Mg2TaPt4Si3 (P-4m2, No. 115) | PET-OMat-S (machine-learned potential) | elastic modulus C44: 22.34 GPa | Poisson's ratio νH in the Hill approximation: 0.435 | polycrystalline P-wave velocity: 4.033 km s⁻¹ | speed of sound (shear waves, polycrystal): 1.364 km s⁻¹ | elastic-constant Debye temperature TD: 178.6 K
CaF2-type platinum dialuminide | LDA | elastic modulus C44: 48.18 GPa | Poisson's ratio νH in the Hill approximation: 0.365 | polycrystalline P-wave velocity: 4.960 km s⁻¹ | speed of sound (shear waves, polycrystal): 2.285 km s⁻¹ | elastic-constant Debye temperature TD: 299.4 K
Nb2Co3Al (P4/mmm, No. 123) | PET-OMat-S (machine-learned potential) | elastic modulus C44: 81.89 GPa | Poisson's ratio νH in the Hill approximation: 0.334 | polycrystalline P-wave velocity: 5.901 km s⁻¹ | speed of sound (shear waves, polycrystal): 2.949 km s⁻¹ | elastic-constant Debye temperature TD: 415.2 K
In5Ga2N7 (R3m, No. 160) | PBEsol | elastic modulus C44: 49.80 GPa | Poisson's ratio νH in the Hill approximation: 0.321 | Vickers hardness HV from an empirical formula: 8.897 GPa | polycrystalline P-wave velocity: 5.761 km s⁻¹ | speed of sound (shear waves, polycrystal): 2.960 km s⁻¹ | elastic-constant Debye temperature TD: 406.5 K
VNi4Si5 (P3m1, No. 156) | MACE-MPA-0 (machine-learned potential) | elastic modulus C44: 61.73 GPa | Poisson's ratio νH in the Hill approximation: 0.352 | polycrystalline P-wave velocity: 6.485 km s⁻¹ | speed of sound (shear waves, polycrystal): 3.100 km s⁻¹ | elastic-constant Debye temperature TD: 438.0 K
Mn23B6 (Fm-3m, No. 225), at 1.5 GPa | PBEsol (remark: doubtful) | elastic modulus C44: 158.5 GPa | maximum local spin moment: 2.171 Bohr magnetons | Poisson's ratio νH in the Hill approximation: 0.286 | polycrystalline P-wave velocity: 7.603 km s⁻¹ | speed of sound (shear waves, polycrystal): 4.164 km s⁻¹ | elastic-constant Debye temperature TD: 652.9 K
Sn2Si7C (R3m) | PET-OMat-S (machine-learned potential) | elastic modulus C44: 43.21 GPa | Poisson's ratio νH in the Hill approximation: 0.244 | Vickers hardness HV from an empirical formula: 7.379 GPa | polycrystalline P-wave velocity: 6.381 km s⁻¹ | speed of sound (shear waves, polycrystal): 3.713 km s⁻¹ | elastic-constant Debye temperature TD: 445.3 K
Ta2MoWCo8 (P-4m2, No. 115) | SevenNet-0 (machine-learned potential) | elastic modulus C44: 75.72 GPa | Poisson's ratio νH in the Hill approximation: 0.372 | polycrystalline P-wave velocity: 5.034 km s⁻¹ | speed of sound (shear waves, polycrystal): 2.269 km s⁻¹ | elastic-constant Debye temperature TD: 329.0 K
BeCd5S4Te2 (P3m1) | MACE-MPA-0 (machine-learned potential) | elastic modulus C44: 12.51 GPa | Poisson's ratio νH in the Hill approximation: 0.353 | polycrystalline P-wave velocity: 3.694 km s⁻¹ | speed of sound (shear waves, polycrystal): 1.760 km s⁻¹ | elastic-constant Debye temperature TD: 195.6 K
Co3Pt (I4/mmm, No. 139) | MEAM (force field) | elastic modulus C44: 92.03 GPa | Poisson's ratio νH in the Hill approximation: 0.334 | polycrystalline P-wave velocity: 5.079 km s⁻¹ | speed of sound (shear waves, polycrystal): 2.534 km s⁻¹ | elastic-constant Debye temperature TD: 364.4 K
α-Ta2C (P-3m1) | SevenNet-l3i5 (machine-learned potential) | elastic modulus C44: 91.04 GPa | Poisson's ratio νH in the Hill approximation: 0.335 | polycrystalline P-wave velocity: 5.108 km s⁻¹ | speed of sound (shear waves, polycrystal): 2.546 km s⁻¹ | elastic-constant Debye temperature TD: 352.6 K
Cs3Cu2I (P4/mmm, No. 123) | r2SCAN | elastic modulus C44: 1.73 GPa | Poisson's ratio νH in the Hill approximation: 0.291 | polycrystalline P-wave velocity: 1.948 km s⁻¹ | speed of sound (shear waves, polycrystal): 1.058 km s⁻¹ | elastic-constant Debye temperature TD: 99.85 K
MgLi2SiS4 (I-42m, No. 121) | MACE-MPA-0 (machine-learned potential) | elastic modulus C44: 24.78 GPa | Poisson's ratio νH in the Hill approximation: 0.295 | polycrystalline P-wave velocity: 5.827 km s⁻¹ | speed of sound (shear waves, polycrystal): 3.140 km s⁻¹ | elastic-constant Debye temperature TD: 383.1 K
BeHg2Zn2Se5 (R3m, No. 160) | PET-OMat-S (machine-learned potential) | elastic modulus C44: 18.50 GPa | Poisson's ratio νH in the Hill approximation: 0.326 | polycrystalline P-wave velocity: 3.541 km s⁻¹ | speed of sound (shear waves, polycrystal): 1.800 km s⁻¹ | elastic-constant Debye temperature TD: 205.3 K
ScFe5 (P6/mmm, No. 191) | MACE-MPA-0 (machine-learned potential) | elastic modulus C44: 80.63 GPa | Poisson's ratio νH in the Hill approximation: 0.236 | polycrystalline P-wave velocity: 5.906 km s⁻¹ | speed of sound (shear waves, polycrystal): 3.472 km s⁻¹ | elastic-constant Debye temperature TD: 480.1 K
Cd3HgSe4 (R3m, No. 160) | PBEsol | elastic modulus C44: 13.04 GPa | Poisson's ratio νH in the Hill approximation: 0.368 | polycrystalline P-wave velocity: 3.388 km s⁻¹ | speed of sound (shear waves, polycrystal): 1.549 km s⁻¹ | elastic-constant Debye temperature TD: 170.6 K